Simulation summary

Q: What does DFT (LDA) give for B2 MgAg?
A: The elastic constant C33 is 101 GPa, the elastic constant C44 is 60.6 GPa and the elastic constant C66 is 60.6 GPa.
As measured, MgAg (Pm-3m) has a C44 of 51.7 GPa (beta', single crystal, 77 K).

Task: estimate the r2SCAN+D3 result for cubic GaV4S8.
Answer: elastic constant C33 146 GPa, elastic constant C44 61.0 GPa and elastic constant C66 61.0 GPa